DFT results

pilsenite (Bi4Te3) (space group R-3m), Ag substituting for Bi (6-fold site), 1 in 16 by HSE → substitutional energy 0.56 eV
In4SbTe3 (space group I4/mmm), Te-site Br (Br(Te)) (site 2 of 2), 1-in-12 replacement by PET-OMAD-S (machine-learned potential) → substitutional energy -0.60 eV
SrMg5Y4 (space group P4/mmm), Y-site Hf (Hf(Y)) (next to 8 Mg and 6 Y), 1-in-16 replacement by HSE → substitutional energy 1.10 eV
Cd2GeAs4 (space group Pnma), Ge-site Ga (Ga(Ge)), 1-in-4 replacement by PBEsol+D3 (remark: doubtful: it includes the strain energy of another functional's geometry) → substitutional energy -0.18 eV
RuRh5Al6 (space group Immm), Al-site Sn (Sn(Al)) (next to 6 Rh and 2 Ru), 1-in-12 replacement by GGA-PBEsol (remark: doubtful) → substitutional energy 1.94 eV
Ga2Al3N5 (space group Imm2), Al-site Cd (Cd(Al)) (site 2 of 2), 1-in-15 replacement by HSE (remark: doubtful: it includes the strain energy of another functional's geometry) → substitutional energy 6.61 eV
CoNi3Cu2Al6 (space group Amm2), Al-site Si (Si(Al)) (next to 6 Al, 2 Cu and 6 Ni), 1-in-12 replacement by HSE → substitutional energy 0.54 eV
ScIn5N6 (space group P31m), As substituting for N (site 2 of 3), 1 in 18 by GGA-PBEsol → substitutional energy 1.50 eV
Ag3In (space group C2/m), In-site Sn (Sn(In)), 1-in-8 replacement by r²SCAN → substitutional energy 0.40 eV
Mo4GaGeC2 (space group P-6m2), Si substituting for Ge, 1 in 4 by HSE → substitutional energy -0.22 eV
PtSSe, Se-site Cl (Cl(Se)) in a sheet, 1-in-12 replacement by GGA-PBEsol → substitutional energy 0.74 eV
Pb5S2Te3 (space group C2/m), Se substituting for Te (site 1 of 2), 1 in 9 by WC (remark: doubtful: it includes the strain energy of another functional's geometry) → substitutional energy -0.32 eV
Ga4Al3AsSb6 (space group Cm), Ga-site Zn (Zn(Ga)) (site 3 of 4), 1-in-12 replacement by optB88-vdW (remark: doubtful: it includes the strain energy of another functional's geometry) → substitutional energy 0.42 eV
Si7CGe6 (space group R3), Al substituting for Si (site 2 of 3), 1 in 14 by SevenNet-l3i5 (machine-learned potential) → substitutional energy -0.26 eV
Pt3In7 (space group Im-3m), Pt-site Al (Al(Pt)), 1-in-12 replacement by r²SCAN (remark: doubtful) → substitutional energy 2.04 eV
InGaP2 (space group R-3m), In-site Hg (Hg(In)), 1-in-8 replacement by HSE (remark: doubtful: it includes the strain energy of another functional's geometry) → substitutional energy 0.97 eV
Hf4BiAsP2 (space group P-6m2), Hf-site Ti (Ti(Hf)) (3-fold site), 1-in-16 replacement by r2SCAN+SOC (remark: doubtful: it includes the strain energy of another functional's geometry) → substitutional energy 0.12 eV
Zr4GaN2S (space group P-6m2), Zr-site Bi (Bi(Zr)) (site 2 of 2), 1-in-16 replacement by MACE-MPA-0 (machine-learned potential) → substitutional energy 3.20 eV
LuRhSn (space group P31m), Rh-site Pt (Pt(Rh)) (next to 6 Lu and 3 Sn), 1-in-9 replacement by GGA-PBEsol → substitutional energy -0.80 eV
Zr5Si3N (space group P63/mcm), Zr-site Mo (Mo(Zr)) (8-fold site), 1-in-20 replacement by vdW-DF3-opt1 (remark: doubtful: it includes the strain energy of another functional's geometry) → substitutional energy 0.28 eV
V7Ni6 (space group R-3m), vanadium-site Fe (Fe(V)) (6-fold site), 1-in-28 replacement by r²SCAN → substitutional energy 0.77 eV
RbScTe2 (space group R-3m), Sb substituting for Te, 1 in 14 by GGA-PBEsol (remark: doubtful: the k-mesh, or the interpolation on it, may be too coarse) → substitutional energy 1.77 eV
K2Te3 (space group Pnma), Bi substituting for Te (6-fold site), 1 in 24 by HSE → substitutional energy 0.39 eV
NbAu2 (space group P6/mmm), Au-site Ti (Ti(Au)), 1-in-18 replacement by HSE (remark: doubtful) → substitutional energy 0.53 eV